DFT results

* 3C-gallium phosphide, complex formed by S substituting for P and a missing Ga atom, charge -1, spin 1/2, about Cs symmetry, nucleus: P with 4 Ga at 2.36 to 2.38 Å, 3.95 Å from the atom with the most spin, mean of 2 alike: r2SCAN on HSE06 geometries net spin on the atom (in its Voronoi cell) 0.024 electrons
* baddeleyite-type hafnium oxide, complex formed by S substituting for O and a Cu interstitial defect, charge +2, spin 1/2, on the O site with 3 Hf at a mean 2.08 Å, about C1 symmetry, nucleus: Cu with 3 O at 1.91 to 1.95 Å, 1 S at 2.25 Å and 2 Hf at 2.60 to 2.61 Å, part of the defect and with the most spin: hybrid DFT (HSE06) net spin on the atom (in its Voronoi cell) 0.565 electrons, net s spin on the atom (in its PAW sphere) -0.002 electrons, net p spin on the atom (in its PAW sphere) -0.007 electrons, net d spin on the atom (in its PAW sphere) 0.592 electrons
* 4H-silicon carbide, complex formed by As substituting for Si and Mg substituting for Si, 4H polytype, charge 0, spin 1/2, on the quasi-cubic site of Si and the quasi-cubic site of Si, about C1 symmetry, nucleus: Si with 4 C at 1.85 to 1.89 Å, 1.85 Å from the atom with the most spin, the lower in isotropic coupling's size of 2 such: DD-PBE0 on HSE06 geometries net spin on the atom (in its Voronoi cell) 0.004 electrons
* diamond cubic silicon, complex formed by Ga on a lattice site and a Cr interstitial defect, charge 0, spin 5/2, about C3v symmetry, nucleus: Si with 4 Si at 2.32 to 2.42 Å and 1 Cr at 2.50 Å, 2.5 Å from the atom with the most spin, mean of 3 alike: PBEsol on HSE06 geometries net spin on the atom (in its Voronoi cell) 0.126 electrons